DFT results

At the DFT (r2SCAN) level, LaPd2SbAs in P4/nmm shows a bare plasma frequency ω_pl of 3.77 eV, a √⟨v_F²⟩ of 6.37 ×10⁵ m/s, a ρ_0λ product of 22.5 ×10⁻¹⁶ Ω m², a lowest Drude plasma frequency of 2.40 eV, a largest principal value of ω_p of 4.29 eV and a ρλ along the most favorable axis of 17.3 ×10⁻¹⁶ Ω m². According to DFT (r2SCAN), hexagonal Y3In in P6_3/mmc, hexagonal has a bare plasma frequency ω_pl of 2.31 eV, a √⟨v_F²⟩ of 2.84 ×10⁵ m/s, a ρ_0λ product of 28.9 ×10⁻¹⁶ Ω m², a lowest Drude plasma frequency of 2.22 eV, a largest principal value of ω_p of 2.49 eV and a ρλ along the most favorable axis of 26.4 ×10⁻¹⁶ Ω m². At the DFT (r2SCAN) level, orthorhombic Ta3GeC in Cmcm, orthorhombic shows a bare plasma frequency ω_pl of 3.68 eV, a √⟨v_F²⟩ of 4.57 ×10⁵ m/s, a ρ_0λ product of 18.4 ×10⁻¹⁶ Ω m², a lowest Drude plasma frequency of 2.89 eV, a largest principal value of ω_p of 4.71 eV and a ρλ along the most favorable axis of 13.1 ×10⁻¹⁶ Ω m². According to DFT (r2SCAN), tetragonal CaYRh2 in P4/mmm, tetragonal has a bare plasma frequency ω_pl of 5.92 eV, a √⟨v_F²⟩ of 8.57 ×10⁵ m/s, a ρ_0λ product of 12.3 ×10⁻¹⁶ Ω m², a lowest Drude plasma frequency of 5.87 eV, a largest principal value of ω_p of 5.94 eV and a ρλ along the most favorable axis of 12.2 ×10⁻¹⁶ Ω m². According to DFT (r2SCAN), tetragonal Sc5Ni2Sb in I4/mcm, tetragonal has a bare plasma frequency ω_pl of 1.81 eV, a √⟨v_F²⟩ of 1.85 ×10⁵ m/s, a ρ_0λ product of 30.1 ×10⁻¹⁶ Ω m², a lowest Drude plasma frequency of 1.63 eV, a largest principal value of ω_p of 2.13 eV and a ρλ along the most favorable axis of 23.9 ×10⁻¹⁶ Ω m². At the DFT (r2SCAN) level, orthorhombic NbV2S in Cmcm, orthorhombic shows a bare plasma frequency ω_pl of 3.89 eV, a √⟨v_F²⟩ of 3.00 ×10⁵ m/s, a ρ_0λ product of 10.5 ×10⁻¹⁶ Ω m², a lowest Drude plasma frequency of 3.61 eV, a largest principal value of ω_p of 4.36 eV and a ρλ along the most favorable axis of 9.34 ×10⁻¹⁶ Ω m². At the DFT (r2SCAN) level, tetragonal WPt6Cu in P4/mmm, tetragonal shows a bare plasma frequency ω_pl of 3.60 eV, a √⟨v_F²⟩ of 3.69 ×10⁵ m/s, a ρ_0λ product of 16.0 ×10⁻¹⁶ Ω m², a lowest Drude plasma frequency of 3.37 eV, a largest principal value of ω_p of 3.71 eV and a ρλ along the most favorable axis of 15.6 ×10⁻¹⁶ Ω m². At the DFT (r2SCAN) level, orthorhombic BaMg4Au in Pmma, orthorhombic shows a bare plasma frequency ω_pl of 3.74 eV, a √⟨v_F²⟩ of 4.83 ×10⁵ m/s, a ρ_0λ product of 19.3 ×10⁻¹⁶ Ω m², a lowest Drude plasma frequency of 2.33 eV, a largest principal value of ω_p of 4.66 eV and a ρλ along the most favorable axis of 13.1 ×10⁻¹⁶ Ω m². According to DFT (r2SCAN), ScO in P63/m has a bare plasma frequency ω_pl of 2.05 eV, a √⟨v_F²⟩ of 4.27 ×10⁵ m/s, a ρ_0λ product of 50.5 ×10⁻¹⁶ Ω m², a lowest Drude plasma frequency of 0.89 eV, a largest principal value of ω_p of 3.32 eV and a ρλ along the most favorable axis of 19.3 ×10⁻¹⁶ Ω m². According to r²SCAN+U, orthorhombic Ag2Ni2O5 in Fmmm, orthorhombic has a bare plasma frequency ω_pl of 1.60 eV, a √⟨v_F²⟩ of 1.93 ×10⁵ m/s, a ρ_0λ product of 43.8 ×10⁻¹⁶ Ω m², a lowest Drude plasma frequency of 0.82 eV, a largest principal value of ω_p of 2.12 eV and a ρλ along the most favorable axis of 31.4 ×10⁻¹⁶ Ω m². At the DFT (r2SCAN) level, tetragonal FePd4 in I4/m, tetragonal shows a bare plasma frequency ω_pl of 4.27 eV, a √⟨v_F²⟩ of 3.59 ×10⁵ m/s, a ρ_0λ product of 13.3 ×10⁻¹⁶ Ω m², a lowest Drude plasma frequency of 3.89 eV, a largest principal value of ω_p of 4.45 eV and a ρλ along the most favorable axis of 13.3 ×10⁻¹⁶ Ω m². At the r²SCAN+U level, orthorhombic Ca2CoO4 in Immm, orthorhombic shows a bare plasma frequency ω_pl of 1.96 eV, a √⟨v_F²⟩ of 2.57 ×10⁵ m/s, a ρ_0λ product of 48.6 ×10⁻¹⁶ Ω m², a lowest Drude plasma frequency of 0.42 eV, a largest principal value of ω_p of 3.31 eV and a ρλ along the most favorable axis of 19.3 ×10⁻¹⁶ Ω m². According to DFT (r2SCAN), tetragonal Mg4PdAl in I422, tetragonal has a bare plasma frequency ω_pl of 5.74 eV, a √⟨v_F²⟩ of 9.23 ×10⁵ m/s, a ρ_0λ product of 14.4 ×10⁻¹⁶ Ω m², a lowest Drude plasma frequency of 5.45 eV, a largest principal value of ω_p of 5.89 eV and a ρλ along the most favorable axis of 13.7 ×10⁻¹⁶ Ω m². At the DFT (r2SCAN) level, Ag4Te in I4/m shows a bare plasma frequency ω_pl of 3.40 eV, a √⟨v_F²⟩ of 8.08 ×10⁵ m/s, a ρ_0λ product of 35.4 ×10⁻¹⁶ Ω m², a lowest Drude plasma frequency of 2.88 eV, a largest principal value of ω_p of 3.64 eV and a ρλ along the most favorable axis of 31.1 ×10⁻¹⁶ Ω m². At the DFT (r2SCAN) level, rhombohedral Ba2MgNiIn6 in R-3m, rhombohedral shows a bare plasma frequency ω_pl of 3.11 eV, a √⟨v_F²⟩ of 5.00 ×10⁵ m/s, a ρ_0λ product of 27.6 ×10⁻¹⁶ Ω m², a lowest Drude plasma frequency of 2.68 eV, a largest principal value of ω_p of 3.30 eV and a ρλ along the most favorable axis of 24.7 ×10⁻¹⁶ Ω m². According to DFT (r2SCAN), cubic WSi in P2_13, cubic has a bare plasma frequency ω_pl of 4.11 eV, a √⟨v_F²⟩ of 4.26 ×10⁵ m/s and a ρ_0λ product of 12.6 ×10⁻¹⁶ Ω m². At the DFT (r2SCAN) level, Sc5Pd4Sn in P4/mmm shows a bare plasma frequency ω_pl of 4.53 eV, a √⟨v_F²⟩ of 4.73 ×10⁵ m/s, a ρ_0λ product of 12.4 ×10⁻¹⁶ Ω m², a lowest Drude plasma frequency of 2.99 eV, a largest principal value of ω_p of 5.13 eV and a ρλ along the most favorable axis of 10.2 ×10⁻¹⁶ Ω m². According to DFT (r2SCAN), hexagonal Zr3Rh9Sn3Si2 in P-62m, hexagonal has a bare plasma frequency ω_pl of 3.60 eV, a √⟨v_F²⟩ of 4.41 ×10⁵ m/s, a ρ_0λ product of 17.7 ×10⁻¹⁶ Ω m², a lowest Drude plasma frequency of 1.79 eV, a largest principal value of ω_p of 5.69 eV and a ρλ along the most favorable axis of 7.30 ×10⁻¹⁶ Ω m². At the DFT (r2SCAN) level, tetragonal ScTiCu4ZnAl in P4/mmm, tetragonal shows a bare plasma frequency ω_pl of 4.28 eV, a √⟨v_F²⟩ of 4.82 ×10⁵ m/s, a ρ_0λ product of 14.1 ×10⁻¹⁶ Ω m², a lowest Drude plasma frequency of 4.28 eV, a largest principal value of ω_p of 4.29 eV and a ρλ along the most favorable axis of 13.2 ×10⁻¹⁶ Ω m². At the DFT (r2SCAN) level, tetragonal Ca2MgNi4Ge3 in P-4m2, tetragonal shows a bare plasma frequency ω_pl of 4.37 eV, a √⟨v_F²⟩ of 4.46 ×10⁵ m/s, a ρ_0λ product of 12.0 ×10⁻¹⁶ Ω m², a lowest Drude plasma frequency of 3.67 eV, a largest principal value of ω_p of 4.68 eV and a ρλ along the most favorable axis of 9.97 ×10⁻¹⁶ Ω m². According to r²SCAN+rVV10, monoclinic La6CSe3S2 in C2/m, monoclinic has a bare plasma frequency ω_pl of 3.25 eV, a √⟨v_F²⟩ of 5.16 ×10⁵ m/s, a ρ_0λ product of 24.9 ×10⁻¹⁶ Ω m², a lowest Drude plasma frequency of 2.83 eV, a largest principal value of ω_p of 3.46 eV and a ρλ along the most favorable axis of 22.2 ×10⁻¹⁶ Ω m². At the DFT (r2SCAN) level, orthorhombic Sr3AgAl4 in Pmmn, orthorhombic shows a bare plasma frequency ω_pl of 2.71 eV, a √⟨v_F²⟩ of 4.25 ×10⁵ m/s, a ρ_0λ product of 35.1 ×10⁻¹⁶ Ω m², a lowest Drude plasma frequency of 0.68 eV, a largest principal value of ω_p of 3.59 eV and a ρλ along the most favorable axis of 24.3 ×10⁻¹⁶ Ω m². According to DFT (r2SCAN), orthorhombic Y3RhC4 in Immm, orthorhombic has a bare plasma frequency ω_pl of 3.35 eV, a √⟨v_F²⟩ of 3.76 ×10⁵ m/s, a ρ_0λ product of 17.8 ×10⁻¹⁶ Ω m², a lowest Drude plasma frequency of 1.67 eV, a largest principal value of ω_p of 3.97 eV and a ρλ along the most favorable axis of 11.7 ×10⁻¹⁶ Ω m². At the DFT (r2SCAN) level, orthorhombic Sc6Rh5Cu in Immm, orthorhombic shows a bare plasma frequency ω_pl of 4.12 eV, a √⟨v_F²⟩ of 4.66 ×10⁵ m/s, a ρ_0λ product of 14.4 ×10⁻¹⁶ Ω m², a lowest Drude plasma frequency of 3.27 eV, a largest principal value of ω_p of 4.50 eV and a ρλ along the most favorable axis of 12.6 ×10⁻¹⁶ Ω m².